Simulation summary

InGaSe2 [R3m], sheet, 3 layers by DFT-LDA (remark: doubtful) → ionization energy 5.71 eV
In6Se3Te2S, sheet by GGA-PBEsol (remark: doubtful) → ionization energy 5.74 eV
CdCl2 (cadmium chloride) [R-3m], sheet, 5 layers by HSE06@PBE → ionization energy 8.90 eV
LuAgSe2 [P2_12_12_1], (0 0 1) face, 6.7 Å film by GGA-PBEsol → ionization energy 6.08 eV
MgLiP [P-62m], (10-10) surface, 5.7 Å film by GGA-PBEsol → ionization energy 3.94 eV
chalcopyrite-type CuPN2, (1 1 0) face, 7.7 Å film by PBE+D3(BJ) → ionization energy 5.61 eV
GaAl2As2P [P3m1], (11-20) face, 4.0 Å film by PBEsol+D3(BJ) → ionization energy 5.68 eV
Cr3AlO4Cl4 [Amm2], sheet, 2 layers by DFT-LDA (remark: doubtful) → ionization energy 5.65 eV
GeSb2SeTe3, sheet by revTPSS (remark: doubtful) → ionization energy 4.96 eV
In2NP [P3m1], (11-20) face, 7.8 Å film by PBE+D3(BJ) → ionization energy 5.27 eV
SnHfO3 [R-3], sheet, 1 layer by DFT-LDA → ionization energy 5.61 eV
GaAlSb2 [R3m], (11-20) face, 4.4 Å film by DFT-LDA → ionization energy 5.13 eV